MgZr4Sc in Cmmm, orthorhombic was studied in r2SCAN, where its E_form equals 0.0 eV atom⁻¹.
BeLiSb in P4/nmm, tetragonal was studied in r2SCAN, where its E_form equals 0.0 eV atom⁻¹.